{"formula": "Si(100)-(2×1) with 0.5 ML NH2 and 0.5 ML H (one of each on every dimer, NH2 all on one side of the row)", "case": "band of the bend of SiH bonded to three Si (4 modes per cell) at the reacting site after the step N-H* + MoO2Cl2 → N-MoO2Cl* + HCl, 1.2 nm² cell", "xc": "r²SCAN+rVV10", "remark": "not checked against measurements; this method's intensities are noisy on Si and Ge, and weak ones by twofold or more; the product may have lower forms", "infrared band strength per cell for out-of-plane polarisation [km/mol]": 5.1}
{"formula": "hydroxylated wurtzite ZnO(10-10), with 3.0 terminal OH, 3.0 bridging OH and 3.0 H2O per nm²", "case": "band of the O-H stretch of hydrogen-bonded OH bonded to three Zn (4 modes per cell), 1.3 nm² cell", "xc": "rev-vdW-DF2", "remark": "not checked against measurements", "infrared band strength per cell for out-of-plane polarisation [km/mol]": 370}
{"formula": "α-cristobalite SiO2(101) slab bearing 4.9 NH2 per square nanometer of surface", "case": "band of the free N-H stretch of weakly hydrogen-bonded NH2 bonded to Hf and Si (one mode per cell) at the reacting site after the step N-H* + Hf(NEtMe)4 → N-Hf(NEtMe)3* + HNEtMe, 1.6 nm² cell", "xc": "DFT-PBEsol", "remark": "not checked against measurements; one of several forms of this termination; the product may have lower forms", "infrared band strength per cell for out-of-plane polarisation [km/mol]": 22}
{"formula": "OH-terminated α-Al2O3(0001) with 15.3 bridging OH nm⁻²", "case": "band of the O-H stretch of weakly hydrogen-bonded OH bonded to two Al (2 modes per cell) at the reacting site after the step O-H* + SiCl4 → O-SiCl3* + HCl, 1.4 nm² cell", "xc": "DFT-PBEsol", "remark": "not checked against measurements; the product may have lower forms", "infrared band strength per cell for out-of-plane polarisation [km/mol]": 210}
{"formula": "hydroxylated monoclinic HfO2(-111), with 2.3 terminal OH and 2.3 bridging OH per nm²", "case": "band of the torsion of OH bonded to Hf (mixed with the Hf-O stretch of OH bonded to Hf; one mode per cell) at the reacting site before the step O-H* + SiMe2(NMe2)2 → O-SiMe2(NMe2)* + HNMe2, 1.3 nm² cell", "xc": "DFT-PBEsol", "remark": "not checked against measurements", "infrared band strength per cell for out-of-plane polarisation [km/mol]": 39}
{"formula": "adsorbate-free Ru(0001)", "case": "band of the rock of CH2 bonded to C and three Ru (one mode per cell) at the reacting site before the step Et* + H* → C2H6 (earlier: C2H6 dissociates at a bond to H), 1.0 nm² cell", "xc": "rev-vdW-DF2", "remark": "not checked against measurements", "infrared band strength per cell for out-of-plane polarisation [km/mol]": 0.2}
{"formula": "AlN(0001), with OH on three in four of the top Al atoms and H2O on the rest", "case": "band of the wag of OH2 bonded to Al (the higher in wavenumber of 2 such; 2 modes per cell), 1.0 nm² cell", "xc": "DFT-PBEsol", "remark": "not checked against measurements; the slab has an unscreened polarization field; rough, from few k-points", "sum of the two in-plane components of the infrared intensity per cell [km/mol]": 420}
{"formula": "Ge(100)-(2×1) with 0.5 ML OH and 0.5 ML H (one of each on every dimer, OH all on one side of the row)", "case": "band of the antisymmetric C-H stretch of CH3 bonded to Si (6 modes per cell) at the reacting site after the step O-H* + SiMe3(NMe2) → O-SiMe3* + HNMe2, 1.3 nm² cell", "xc": "DFT-PBEsol", "remark": "not checked against measurements; the product may have lower forms; rough, from few k-points", "sum of the two in-plane components of the infrared intensity per cell [km/mol]": 24}
{"formula": "β-Si3N4(0001) with 6.0 NH2 and 6.0 NH per nm²", "case": "band of the antisymmetric N-H stretch of weakly hydrogen-bonded NH2 bonded to Si (2 modes per cell) at the reacting site before the step N-H* + SiH3(NiPr2) → N-SiH3* + HNiPr2, 1.5 nm² cell", "xc": "DFT-PBEsol", "remark": "not checked against measurements", "infrared band strength per cell for out-of-plane polarisation [km/mol]": 15}
{"formula": "GaN(0001) slab with its topmost Ga atoms present as 75% Ga–OH and 25% Ga–H2O", "case": "band of the wag of OH2 bonded to Ga (mixed with the bend of OH bonded to Ga; the higher in wavenumber of 2 such; 2 modes per cell), 1.0 nm² cell", "xc": "DFT-PBEsol", "remark": "not checked against measurements; the slab has an unscreened polarization field; rough, from few k-points", "sum of the two in-plane components of the infrared intensity per cell [km/mol]": 140}
{"formula": "adsorbate-free Co(0001)", "case": "band of the wag of CH2 bonded to C and S (mixed with the rock of CH3 bonded to C; one mode per cell) at the reacting site after the step EtSH → SEt* + H* (EtSH dissociates at a bond to H), 0.8 nm² cell", "xc": "rev-vdW-DF2", "remark": "not checked against measurements; the product may have lower forms", "infrared band strength per cell for out-of-plane polarisation [km/mol]": 12}
{"formula": "Si0.5Ge0.5(100), with OH on each dimer's Si and H on its Ge, on alternate sides of the row", "case": "band of the Si-O stretch of OH bonded to Si (mixed with the bend of OH bonded to Si; motion of the slab's own bonds; the lower in wavenumber of 2 such; 4 modes per cell), 1.2 nm² cell", "xc": "DFT-PBEsol", "remark": "not checked against measurements; one random arrangement of the alloy", "infrared band strength per cell for out-of-plane polarisation [km/mol]": 290}
{"formula": "hydroxylated (111) surface of bixbyite In2O3 with a bridging OH density of 3.4 nm⁻²", "case": "band of the symmetric Mo-O stretch of O bonded to In and Mo (mixed with the skeletal bend at In bonded to six O; one mode per cell) at the reacting site after the step O-H* + MoO2Cl2 → O-MoO2Cl* + HCl, 1.8 nm² cell", "xc": "r²SCAN+rVV10", "remark": "not checked against measurements; the product may have lower forms", "infrared band strength per cell for out-of-plane polarisation [km/mol]": 90}
{"formula": "amorphous Si2N2O surface carrying 1.7 × 10¹⁴ NH2, 3.4 × 10¹⁴ OH and 3.4 × 10¹⁴ NH per cm²", "case": "band of the rock of NH2 bonded to Si (mixed with the motion of the slab's own bonds; the higher in wavenumber of 2 such; one mode per cell), 1.2 nm² cell", "xc": "DFT-PBEsol", "remark": "not checked against measurements; one small patch, and a learned potential made the glass; rough, from few k-points", "sum of the two in-plane components of the infrared intensity per cell [km/mol]": 22}